First-principles data

Compound & Symmetry & Functional & Result \\
\hline
WMnP & Pnma & DFT-r2SCAN & mean Bader basin volume (W) 14.0 Å³; mean Bader basin volume (Mn) 9.7 Å³; mean Bader basin volume (P) 14.1 Å³ \\
CsRb2SrBr5 & Immm & r²SCAN+rVV10 & mean Bader basin volume (Cs) 44.6 Å³; mean Bader basin volume (Rb) 29.9 Å³; mean Bader basin volume (Sr) 18.1 Å³; mean Bader basin volume (Br) 46.1 Å³ \\
VO(PO4) & C2/m & r²SCAN+rVV10 & mean Bader basin volume (V) 6.6 Å³; mean Bader basin volume (P) 2.7 Å³; mean Bader basin volume (O) 14.2 Å³ \\
MgRu2O6 & P321 & DFT-r2SCAN & mean Bader basin volume (Mg) 4.3 Å³; mean Bader basin volume (Ru) 9.9 Å³; mean Bader basin volume (O) 11.2 Å³ \\
Ni3Sn & Pmmn & DFT-r2SCAN & mean Bader basin volume (Ni) 11.7 Å³; mean Bader basin volume (Sn) 15.1 Å³ \\
CoP4O11 & P-1 & r²SCAN+U & mean Bader basin volume (Co) 9.3 Å³; mean Bader basin volume (P) 2.9 Å³; mean Bader basin volume (O) 16.1 Å³ \\
Y2AgZn4Ga3 & P-4m2 & DFT-r2SCAN & mean Bader basin volume (Y) 16.8 Å³; mean Bader basin volume (Ag) 21.1 Å³; mean Bader basin volume (Zn) 17.1 Å³; mean Bader basin volume (Ga) 19.9 Å³ \\
LaAgZn11 & C2/m & DFT-r2SCAN & mean Bader basin volume (La) 22.1 Å³; mean Bader basin volume (Ag) 18.4 Å³; mean Bader basin volume (Zn) 15.3 Å³ \\
Mg5CuAu4 & P4/mmm & DFT-r2SCAN & mean Bader basin volume (Mg) 5.7 Å³; mean Bader basin volume (Cu) 24.6 Å³; mean Bader basin volume (Au) 29.3 Å³ \\
UCoP2 & P4/nmm & DFT-r2SCAN & mean Bader basin volume (U) 19.3 Å³; mean Bader basin volume (Co) 10.5 Å³; mean Bader basin volume (P) 17.3 Å³ \\
KYZnTe3 & Cmcm & r²SCAN+rVV10 & mean Bader basin volume (K) 22.4 Å³; mean Bader basin volume (Y) 16.2 Å³; mean Bader basin volume (Zn) 16.3 Å³; mean Bader basin volume (Te) 46.5 Å³ \\
Sr3Ga4Al7 & C2/m & DFT-r2SCAN & mean Bader basin volume (Sr) 18.5 Å³; mean Bader basin volume (Ga) 28.1 Å³; mean Bader basin volume (Al) 18.2 Å³ \\
BaYFe2O5 & P4/mmm & r²SCAN+U & mean Bader basin volume (Ba) 21.8 Å³; mean Bader basin volume (Y) 12.1 Å³; mean Bader basin volume (Fe) 9.2 Å³; mean Bader basin volume (O) 12.6 Å³ \\
K2ZrS4 & Pbca & r²SCAN+rVV10 & mean Bader basin volume (K) 21.0 Å³; mean Bader basin volume (Zr) 12.8 Å³; mean Bader basin volume (S) 31.4 Å³ \\
CeRuSiH & P4/nmm & DFT-r2SCAN & mean Bader basin volume (Ce) 20.2 Å³; mean Bader basin volume (Ru) 18.9 Å³; mean Bader basin volume (Si) 17.0 Å³; mean Bader basin volume (H) 8.7 Å³ \\
Mg2FeMoO6 & P1 & r²SCAN+U & mean Bader basin volume (Mg) 4.7 Å³; mean Bader basin volume (Fe) 9.7 Å³; mean Bader basin volume (Mo) 8.5 Å³; mean Bader basin volume (O) 13.2 Å³ \\
NaSbF4 & P2_1/c & r²SCAN+rVV10 & mean Bader basin volume (Na) 8.3 Å³; mean Bader basin volume (Sb) 19.0 Å³; mean Bader basin volume (F) 15.2 Å³ \\
Pu3Co & Cmcm & DFT-r2SCAN & mean Bader basin volume (Pu) 25.3 Å³; mean Bader basin volume (Co) 18.1 Å³ \\
NiV4S8 & C2/m & DFT-r2SCAN & mean Bader basin volume (Ni) 10.4 Å³; mean Bader basin volume (V) 9.0 Å³; mean Bader basin volume (S) 21.8 Å³ \\
Ti4Mo2Al3 & C2/m & DFT-r2SCAN & mean Bader basin volume (Ti) 12.2 Å³; mean Bader basin volume (Mo) 23.4 Å³; mean Bader basin volume (Al) 16.0 Å³ \\
Ta3Al3B & Fd-3m & DFT-r2SCAN & mean Bader basin volume (Ta) 15.9 Å³; mean Bader basin volume (Al) 15.1 Å³; mean Bader basin volume (B) 11.8 Å³ \\
Sr2Cu2Al & C2/c & DFT-r2SCAN & mean Bader basin volume (Sr) 21.7 Å³; mean Bader basin volume (Cu) 28.4 Å³; mean Bader basin volume (Al) 24.2 Å³ \\
Zn3MnSe4 & P-43m & DFT-r2SCAN & mean Bader basin volume (Zn) 14.6 Å³; mean Bader basin volume (Mn) 12.8 Å³; mean Bader basin volume (Se) 33.0 Å³ \\
SrPt2In3 & Cmcm & DFT-r2SCAN & mean Bader basin volume (Sr) 20.0 Å³; mean Bader basin volume (Pt) 24.8 Å³; mean Bader basin volume (In) 22.0 Å³ \\
La2MnIr3Ge4 & P-4m2 & DFT-r2SCAN & mean Bader basin volume (La) 20.6 Å³; mean Bader basin volume (Mn) 13.7 Å³; mean Bader basin volume (Ir) 23.2 Å³; mean Bader basin volume (Ge) 16.4 Å³ \\
ZnTi2(PO4)3 & R-3c & r²SCAN+U & mean Bader basin volume (Zn) 10.2 Å³; mean Bader basin volume (Ti) 7.3 Å³; mean Bader basin volume (P) 2.8 Å³; mean Bader basin volume (O) 15.3 Å³ \\
Y3RhAu & P21/c & DFT-r2SCAN & mean Bader basin volume (Y) 18.6 Å³; mean Bader basin volume (Rh) 33.1 Å³; mean Bader basin volume (Au) 37.5 Å³ \\
Chevrel-phase ErMo6Se8 & - & DFT-r2SCAN & mean Bader basin volume (Er) 16.6 Å³; mean Bader basin volume (Mo) 14.1 Å³; mean Bader basin volume (Se) 25.6 Å³ \\
YFeC & Imma & DFT-r2SCAN & mean Bader basin volume (Y) 16.9 Å³; mean Bader basin volume (Fe) 16.9 Å³; mean Bader basin volume (C) 13.8 Å³ \\
LaAsS & I4/mmm & DFT-r2SCAN & mean Bader basin volume (La) 20.2 Å³; mean Bader basin volume (As) 24.7 Å³; mean Bader basin volume (S) 26.3 Å³ \\
Sr2Sn(OH)8 & P2_1/c & r²SCAN+rVV10 & mean Bader basin volume (Sr) 17.2 Å³; mean Bader basin volume (Sn) 9.8 Å³; mean Bader basin volume (O) 16.1 Å³; mean Bader basin volume (H) 2.1 Å³ \\
Rb4NaCr3Br12 & Im-3m & r²SCAN+U+rVV10 & mean Bader basin volume (Rb) 29.0 Å³; mean Bader basin volume (Na) 8.6 Å³; mean Bader basin volume (Cr) 11.3 Å³; mean Bader basin volume (Br) 36.0 Å³ \\